First-principles data

Rb₂BaPtO₄ (I4̄m2) by HSE06 (remark: doubtful) => calculated band-gap energy 0.47 eV